At the r²SCAN level, Ag3SrBa2 (P4/mmm, no. 123) shows an interband ε_2 at 3 eV of 8.7 and an interband ε_2 at 5 eV of 4.0.

According to r²SCAN, Mg2Ag5Sn (I4/mmm) has an interband ε_2 at 0.5 eV of 114, an interband ε_2 at 0.75 eV of 75, an interband ε_2 at 1 eV of 52, an interband ε_2 at 1.25 eV of 26, an interband ε_2 at 1.5 eV of 19 and an interband ε_2 at 2 eV of 11.

According to r²SCAN, InTaNi2 (P4/mmm, no. 123) has an interband ε_2 at 0.5 eV of 22, an interband ε_2 at 0.75 eV of 24, an interband ε_2 at 1 eV of 21, an interband ε_2 at 1.25 eV of 21, an interband ε_2 at 1.5 eV of 16 and an interband ε_2 at 2 eV of 16.

At the r²SCAN level, Sr2Pt3GaAl4 (P-4m2) shows an interband ε_2 at 3 eV of 5.0 and an interband ε_2 at 5 eV of 6.1.

At the r²SCAN level, InHf (P4/mmm, no. 123) shows an interband ε_2 at 0.5 eV of 23, an interband ε_2 at 0.75 eV of 18, an interband ε_2 at 1 eV of 11, an interband ε_2 at 1.25 eV of 12, an interband ε_2 at 1.5 eV of 17 and an interband ε_2 at 2 eV of 18.

At the r²SCAN level, Zn3CuLa2 (Fmmm, no. 69) shows an interband ε_2 at 3 eV of 6.7 and an interband ε_2 at 5 eV of 7.1.

At the r²SCAN level, TaV2W3 (P4/mmm) shows an interband ε_2 at 0.5 eV of 39, an interband ε_2 at 0.75 eV of 26, an interband ε_2 at 1 eV of 26, an interband ε_2 at 1.25 eV of 23, an interband ε_2 at 1.5 eV of 24 and an interband ε_2 at 2 eV of 22.

According to r²SCAN, Zn8Co4Mg (I4/mmm, no. 139) has an interband ε_2 at 0.5 eV of 45, an interband ε_2 at 0.75 eV of 32, an interband ε_2 at 1 eV of 18, an interband ε_2 at 1.25 eV of 18, an interband ε_2 at 1.5 eV of 20 and an interband ε_2 at 2 eV of 18.

At the r²SCAN level, SbAs3 (Pmm2, no. 25) shows an interband ε_2 at 3 eV of 25 and an interband ε_2 at 5 eV of 8.0.

According to r²SCAN, ZnAg5 (P-62m, no. 189) has an interband ε_2 at 0.5 eV of 46, an interband ε_2 at 0.75 eV of 27, an interband ε_2 at 1 eV of 21, an interband ε_2 at 1.25 eV of 27, an interband ε_2 at 1.5 eV of 15 and an interband ε_2 at 2 eV of 3.8.

At the r2SCAN+rVV10 level, La6As3Se2S (C2/m, no. 12) shows an interband ε_2 at 0.5 eV of 2.2, an interband ε_2 at 0.75 eV of 0.67, an interband ε_2 at 1 eV of 0.30, an interband ε_2 at 1.25 eV of 0.21, an interband ε_2 at 1.5 eV of 0.23 and an interband ε_2 at 2 eV of 1.1.

According to r²SCAN, SnGaAu (P-1, no. 2) has an interband ε_2 at 0.5 eV of 46, an interband ε_2 at 0.75 eV of 49, an interband ε_2 at 1 eV of 51, an interband ε_2 at 1.25 eV of 45, an interband ε_2 at 1.5 eV of 43 and an interband ε_2 at 2 eV of 35.

According to r²SCAN, RuMnTaSi (F-43m, no. 216) has an interband ε_2 at 0.5 eV of 0.02, an interband ε_2 at 0.75 eV of 0.16, an interband ε_2 at 1 eV of 0.47, an interband ε_2 at 1.25 eV of 2.5, an interband ε_2 at 1.5 eV of 7.6 and an interband ε_2 at 2 eV of 17.

According to r²SCAN, InMn2Zr2 (Cmmm, no. 65) has an interband ε_2 at 3 eV of 14 and an interband ε_2 at 5 eV of 7.9.

At the r²SCAN level, Na2PdIn8 (P4/mmm) shows an interband ε_2 at 3 eV of 4.7 and an interband ε_2 at 5 eV of 3.2.

According to r²SCAN, Zn6AgPd (P-6m2, no. 187) has an interband ε_2 at 3 eV of 17 and an interband ε_2 at 5 eV of 4.1.

According to r²SCAN, Ga4Cu4Hf3 (Immm, no. 71) has an interband ε_2 at 3 eV of 12 and an interband ε_2 at 5 eV of 12.

At the r²SCAN level, PtIr3Sc4 (P4/mmm, no. 123) shows an interband ε_2 at 0.5 eV of 78, an interband ε_2 at 0.75 eV of 59, an interband ε_2 at 1 eV of 45, an interband ε_2 at 1.25 eV of 34, an interband ε_2 at 1.5 eV of 20 and an interband ε_2 at 2 eV of 9.9.

According to r²SCAN, GaPtCu2 (F-43m, no. 216) has an interband ε_2 at 3 eV of 5.2 and an interband ε_2 at 5 eV of 6.9.

According to r²SCAN, ZnP (P-1) has an interband ε_2 at 3 eV of 15 and an interband ε_2 at 5 eV of 16.

According to r²SCAN, PtRhGe2 (P21/m, no. 11) has an interband ε_2 at 0.5 eV of 4.6, an interband ε_2 at 0.75 eV of 8.0, an interband ε_2 at 1 eV of 15, an interband ε_2 at 1.25 eV of 17, an interband ε_2 at 1.5 eV of 21 and an interband ε_2 at 2 eV of 21.

At the r²SCAN level, Sc4ZnN3 (P63/mmc, no. 194) shows an interband ε_2 at 0.5 eV of 35, an interband ε_2 at 0.75 eV of 18, an interband ε_2 at 1 eV of 28, an interband ε_2 at 1.25 eV of 19, an interband ε_2 at 1.5 eV of 11 and an interband ε_2 at 2 eV of 3.4.

At the r²SCAN level, Sc6C2OS3 (C2/m, no. 12) shows an interband ε_2 at 0.5 eV of 3.9, an interband ε_2 at 0.75 eV of 1.2, an interband ε_2 at 1 eV of 1.7, an interband ε_2 at 1.25 eV of 1.7, an interband ε_2 at 1.5 eV of 2.7 and an interband ε_2 at 2 eV of 1.8.

According to r²SCAN, NiFe3 (P4/mmm, no. 123) has an interband ε_2 at 0.5 eV of 31, an interband ε_2 at 0.75 eV of 23, an interband ε_2 at 1 eV of 17, an interband ε_2 at 1.25 eV of 21, an interband ε_2 at 1.5 eV of 25 and an interband ε_2 at 2 eV of 23.

According to r²SCAN, NiRh4Zn2Sn (P4/mmm) has an interband ε_2 at 3 eV of 13 and an interband ε_2 at 5 eV of 5.3.

According to r²SCAN, Sn4Au5Sb (R-3m, no. 166) has an interband ε_2 at 0.5 eV of 129, an interband ε_2 at 0.75 eV of 50, an interband ε_2 at 1 eV of 27, an interband ε_2 at 1.25 eV of 24, an interband ε_2 at 1.5 eV of 19 and an interband ε_2 at 2 eV of 18.

At the r2SCAN+rVV10 level, Sr2PdSi (R3m) shows an interband ε_2 at 0.5 eV of 52, an interband ε_2 at 0.75 eV of 40, an interband ε_2 at 1 eV of 25, an interband ε_2 at 1.25 eV of 15, an interband ε_2 at 1.5 eV of 13 and an interband ε_2 at 2 eV of 5.3.

According to r²SCAN, ZnGeAsP (R3m) has an interband ε_2 at 3 eV of 7.9 and an interband ε_2 at 5 eV of 17.

At the r2SCAN+rVV10 level, Y5Sb4P (I4/mmm) shows an interband ε_2 at 3 eV of 10 and an interband ε_2 at 5 eV of 11.

At the r2SCAN+rVV10 level, TlAuSe (Imma) shows an interband ε_2 at 0.5 eV of 1.5, an interband ε_2 at 0.75 eV of 3.0, an interband ε_2 at 1 eV of 3.6, an interband ε_2 at 1.25 eV of 4.9, an interband ε_2 at 1.5 eV of 4.9 and an interband ε_2 at 2 eV of 9.1.

According to r²SCAN, YRuRhSi2 (I-4m2) has an interband ε_2 at 3 eV of 10 and an interband ε_2 at 5 eV of 8.2.

According to r²SCAN, NiZn3 (Pm-3m) has an interband ε_2 at 0.5 eV of 27, an interband ε_2 at 0.75 eV of 6.8, an interband ε_2 at 1 eV of 3.1, an interband ε_2 at 1.25 eV of 2.7, an interband ε_2 at 1.5 eV of 4.0 and an interband ε_2 at 2 eV of 13.